Within transition-state theory on rev-vdW-DF2//r2SCAN+rVV10 (no better than guessing on published processes), the initial uptake of MoF6 with no inhibitor on TiN(111), with a full layer of O in the places of the next N, and H on one O in three versus amorphous Si3N4 with 4.3 NH2 and 4.3 NH per nm² (precursor at 10 Pa) (remark: this method missed its lab check on sticking probabilities; first steps on ideal surfaces, not a film's selectivity; one patch of a glass that a learned potential made; the slab has a lower form; this approach missed its lab check on selectivity) is found to have a log10 of the uptake rate ratio, surface-oxidized TiN versus Si3N4, 250 °C of 1.5, a log10 of the uptake rate ratio, surface-oxidized TiN versus Si3N4, 400 °C of 1.4 and a log10 of the uptake rate ratio, surface-oxidized TiN versus Si3N4, 550 °C of 1.2.